We ran rev-vdW-DF2 on the band of the O-H stretch of hydrogen-bonded OH bonded to Si (one mode per cell) at the reacting site before the step O-HfCl3* + H2S → O-HfCl2(SH)* + HCl (earlier: HfCl4 binds at O-H and loses Cl as HCl) on α-cristobalite SiO2(101) with a single-silanol density of 4.9 nm⁻² (lateral cell size 1.6 nm²) (remark: not checked against measurements) and found that its IR intensity per cell with the field normal to the surface is 120 km/mol.